Computed values

Crystal, Symmetry, Theory, Remark, Result
YRhInAl₄ intermetallic, "P4/mmm, #123", r²SCAN, "metallic, and in good metals electrons carry most of the heat", "Wiedemann–Franz estimate of κ_e at room temperature 59 W m-1 K-1; Pugh's ratio B/G 1.52; longitudinal acoustic velocity 5.94 km s⁻¹; transverse wave speed c_T 3.52 km s⁻¹; mean sound velocity v_m 3.90 km s⁻¹; Debye characteristic temperature 436 K; κ_L,min 1.0 W m-1 K-1"
strontium yttrium silicide SrYSi₃, "Cmcm, #63", r²SCAN, -, occupation n_4d per Y atom 2.2; Y 4d-band center vs. E_F (occupied states) -2.06 eV; occupation n_3p per Si atom 3.2; Si 3p-band center vs. E_F (occupied states) -3.59 eV
hafnium zirconium silver nitride Hf₂ZrAgN, "P4/mmm, #123", r²SCAN, -, intensity reflection coefficient at 450 nm 50 %; intensity reflection coefficient at 550 nm 49 %; intensity reflection coefficient at 633 nm 52 %; intensity reflection coefficient at 650 nm 51 %
La6BiP2S3, C2/m, r2SCAN+rVV10, -, atomic volume 27.9 Å^3/atom